We ran PBE on B2 CoAl [Pm-3m, No. 221] (biaxial ε_∥ = -2%, (001) plane) and found that its volume is 11.4 Å³/atom.

We ran PBE on Pb4 S2 Se1 Te1 [Cmmm, No. 65] and found that its bulk modulus is 47 GPa.

We ran rev-vdW-DF2 on B1 N1 [P-6m2, No. 187] (relaxed from P-6m2) and found that its formation energy is -1.37 eV/atom. As measured, B1 N1 (hexagonal, P63/mmc) has a formation enthalpy of -254.4 kJ/mol (298 K).

When ScB6N7 [Fmm2] (on the lattice of AlB6N7) is calculated with PBE+D3(BJ), the hole mass (harmonic mean over directions) is 1.345 m_e.